AlMe2(OiPr) adsorbed on Si0.5Ge0.5(100)-(2×1), with one Cl on each dimer atom (coverage 0.82 per nm², reacted: split into AlC4H10OCl (with Cl from the surface, unbound) and CH3 (on Ge), 1 Al-C bond opened) was studied in rev-vdW-DF2//r2SCAN+rVV10 (remark: not checked against measurements; one random arrangement of the alloy; counts from the monomer, though the vapour can be largely dimers; other products may be lower), where its E_ads for reactive adsorption from the gas phase (negative if exothermic) equals -1.42 eV.

In(acac)3 on an unpassivated Cu(111) surface (coverage 0.67 per nm², reacted: split into InC10H14O4 (on Cu) and C5H7O2 (on Cu), 2 In-O bonds opened) was studied in r2SCAN+rVV10 (remark: this method missed its lab check; other products may be lower), where its E_ads for reactive adsorption from the gas phase (negative if exothermic) equals -2.53 eV.

Within rev-vdW-DF2//r2SCAN+rVV10, NF3 adsorbed on bare monoclinic HfO2(-111) (coverage 0.76 per nm², reacted: split into NO (with O from the surface, unbound) and 3 × F (on Hf), 3 F-N bonds opened) (remark: not checked against measurements; other products may be lower) is found to have an E_ads for reactive adsorption from the gas phase (negative if exothermic) of -5.87 eV.

Si2H6 adsorbed on bare α-Al2O3(0001) (coverage 0.73 per nm², reacted: split into Si2H5 (on O) and H (on Al), 1 Si-H bond opened) was studied in r2SCAN+rVV10 (remark: not checked against measurements; other products may be lower), where its E_ads for reactive adsorption from the gas phase (negative if exothermic) equals -1.44 eV.

Sn(NMe2)4 adsorbed on amorphous SiO2 with 4.1 OH per nm² (coverage 0.69 per nm², reacted: SnC8H25N4 (with H from the surface, on O)) was studied in RPBE-D3//r2SCAN+rVV10 (remark: the same calculation in r2SCAN+rVV10 missed its lab check; one small patch, and a learned potential made the glass; the surface is metastable, as it has a lower form; other products may be lower), where its E_ads for reactive adsorption from the gas phase (negative if exothermic) equals -1.98 eV.

Within RPBE-D3//r2SCAN+rVV10, SiH3(NiPr2) adsorbed on Ge(100)-(2×1), with one Cl on each dimer atom (coverage 0.78 per nm², reacted: split into SiC6H16NCl (with Cl from the surface, unbound) and H (on Ge), 1 Si-H bond opened) (remark: not checked against measurements; other products may be lower) is found to have an E_ads for reactive adsorption from the gas phase (negative if exothermic) of -0.90 eV.

Within ωB97M-V//r2SCAN+rVV10, WCl₆ adsorbate on a bare m-ZrO₂(-111) slab (coverage 0.75 per nm², reacted: split into WCl5 (on O and Zr) and Cl (on Zr), 1 W-Cl bond opened) (remark: not checked against measurements; other products may be lower) is found to have an E_ads for reactive adsorption from the gas phase (negative if exothermic) of -3.83 eV.

Within vdW-DF2, Si₂H₆ adsorbate on a clean RuAl(110) substrate (coverage 1.00 per nm², reacted: split into 2 × SiH (on Ru) and 4 × H (on Ru), 4 Si-H and 1 Si-Si bonds opened) (remark: the same calculation in r2SCAN+rVV10 missed its lab check) is found to have an E_ads for reactive adsorption from the gas phase (negative if exothermic) of -3.41 eV.

WOCl₄ on unpassivated, bare W(110) (coverage 0.88 per nm², reacted: split into WOCl (on W) and 3 × Cl (on W), 3 W-Cl bonds opened) was studied in r2SCAN+rVV10 (remark: this method missed its lab check; other products may be lower), where its E_ads for reactive adsorption from the gas phase (negative if exothermic) equals -7.85 eV.

Within HSE06-D3//r2SCAN+rVV10, MoO₂Cl₂ adsorbate on Si(110) with a complete Si–H termination layer (coverage 0.80 per nm², reacted: MoO2HCl2 (with H from the surface, on Si)) (remark: not checked against measurements; other products may be lower) is found to have an E_ads for reactive adsorption from the gas phase (negative if exothermic) of -0.77 eV.

Within vdW-DF2, CF₃COOH adsorbate on a clean TiN(100) substrate (coverage 0.86 per nm², reacted: split into C2O2F3 (on Ti) and H (on N), 1 O-H bond opened) (remark: the same calculation in r2SCAN+rVV10 missed its lab check; other products may be lower) is found to have an E_ads for reactive adsorption from the gas phase (negative if exothermic) of -1.93 eV.

Within r2SCAN+rVV10, SiH(NMe2)3 adsorbed on bare Cu2O(111) (coverage 0.81 per nm², reacted: split into SiC6H18N3 (on Cu and O) and OH (with O from the surface, unbound), 1 Si-H bond opened) (remark: not checked against measurements; other products may be lower) is found to have an E_ads for reactive adsorption from the gas phase (negative if exothermic) of -2.85 eV.